The band of the umbrella of CH3 bonded to Si (the lower in wavenumber of 2 such; one mode per cell) at the reacting site after the step O-H* + HfCl4 → O-HfCl3* + HCl on (101) face of α-cristobalite SiO2 bearing 2.4 –OSi(CH3)3 and 2.4 –OH groups per square nanometer (1.6 nm² surface cell) was studied in DFT (PBEsol) (remark: not checked against measurements; one of several forms of this termination; the product may have lower forms; rough, from few k-points), where its sum of the two in-plane components of the infrared intensity per cell equals 59 km/mol. Within rev-vdW-DF2, the band of the symmetric C-H stretch of CH3 bonded to Al (one mode per cell) at the reacting site after the step AlMe3 → AlMe2* + Me* on bare ruthenium (0001) substrate (1.0 nm² surface cell) (remark: not checked against measurements; the product may have lower forms) is found to have an absolute IR intensity A per cell (E-field perpendicular to the surface) of 5.7 km/mol. Within r²SCAN+rVV10, the band of the rock of CH3 bonded to Si (the 3rd highest in wavenumber of 3 such; one mode per cell) at the reacting site after the step SiMe3* → SiMe2* + Me* (earlier: SiMe3(NMe2) dissociates at its bond to NMe2) on bare Ir(111) (1.0 nm² cell) (remark: not checked against measurements; the product may have lower forms) is found to have an absolute IR intensity A per cell (E-field perpendicular to the surface) of 0.0 km/mol. The band of the rock of CH3 bonded to C (mixed with the C-C stretch of CH3 bonded to C; rock of CH3 bonded to N; the lower in wavenumber of 2 such; 3 modes per cell) at the reacting site after the step Hf(NEtMe)4 → Hf(NEtMe)3* + NEtMe* on bare Si(100), with buckled dimers (p(2×2)) (1.2 nm² cell) was studied in r²SCAN+rVV10 (remark: not checked against measurements; the product may have lower forms), where its absolute IR intensity A per cell (E-field perpendicular to the surface) equals 0.7 km/mol. Within DFT (PBEsol), the band of the antisymmetric N-H stretch of weakly hydrogen-bonded NH2 bonded to Si (one mode per cell) at the reacting site after the step N-H* + N-HfCl3* → (N)2HfCl2* + HCl (earlier: HfCl4 binds at N-H and loses Cl as HCl) on (0001) face of beta-Si3N4 carrying 6.0 NH2 sites and 6.0 NH sites per nm² (1.5 nm² surface cell) (remark: not checked against measurements; another conformer than in r2SCAN+rVV10; the product may have lower forms) is found to have an absolute IR intensity A per cell (E-field perpendicular to the surface) of 6.7 km/mol. Within DFT (PBEsol), the band of the bend of OH bonded to two Hf (the 2nd highest in wavenumber of 4 such; one mode per cell) at the reacting site after the step O-HfCl3* + H2O → O-HfCl2(OH)* + HCl (earlier: HfCl4 binds at O-H and loses Cl as HCl) on hydroxylated monoclinic HfO2(-111), with 2.3 terminal OH and 2.3 bridging OH per nm² (1.3 nm² cell) (remark: not checked against measurements; the product may have lower forms) is found to have an absolute IR intensity A per cell (E-field perpendicular to the surface) of 78 km/mol. The band of the symmetric Mo-O stretch of O bonded to C and two Mo (mixed with the skeletal bend at O bonded to C and two Mo; one mode per cell) at the reacting site after the step OMe* → H2C=O* + H* (earlier: OMe is adsorbed alone) on bare Mo(110) (1.1 nm² cell) was studied in DFT (PBEsol) (remark: not checked against measurements; the product may have lower forms), where its absolute IR intensity A per cell (E-field perpendicular to the surface) equals 3.8 km/mol. Within DFT (PBEsol), the band of the W-F stretch of F bonded to W (the lower in wavenumber of 2 such; one mode per cell) at the reacting site after the step O-H* + O-WF5* → (O)2WF4* + HF (earlier: WF6 binds at O-H and loses F as HF) on amorphous InGaZnO4 surface with 6.9 OH groups per nm² (1.2 nm² surface cell) (remark: not checked against measurements; one small patch, and a learned potential made the glass; the product may have lower forms) is found to have an absolute IR intensity A per cell (E-field perpendicular to the surface) of 14 km/mol.